First-principles data

## CaIrO3-type NaCoF3(1 1 0) surface, 5.7 Å thick layer
MACE-MPA-0 (machine-learned potential) results
surface energy σ: 0.51 J/m²

## CeTi2O6 (space group P-31m), (11-20) surface, 5.1 Å film
DFT (r2SCAN) results
surface energy σ: 0.96 J/m²

## MgHg4STe4(1 0 0) surface (space group #119), 6.8 Å thick layer
r2SCAN+D3(BJ)-ATM results
surface energy σ: 0.30 J/m²

## MnCo4Ge6(0 0 1) surface (space group #121), 4.3 Å thick layer
DFT (PBEsol) results
surface energy σ: 1.74 J/m²

## delafossite ScAgO2(11-20) surface, 6.4 Å thick layer
optB88-vdW results
surface energy σ: 1.23 J/m²

## Sc2HfIn (space group P4/mmm), (110) surface, 9.2 Å film
HSE03+SOC results
remark: doubtful: it includes the strain energy of another functional's geometry
surface energy σ: 1.24 J/m²

## Rb2TcBr2I4(0 0 1) surface (space group #12), 6.3 Å thick layer
r2SCAN+SOC results
remark: doubtful: it includes the strain energy of another functional's geometry
surface energy σ: 0.08 J/m²

## Li2UN2 (space group P-3m1), (11-20) surface, 3.4 Å film
hybrid DFT (HSE06) results
remark: doubtful: it includes the strain energy of another functional's geometry
surface energy σ: 0.96 J/m²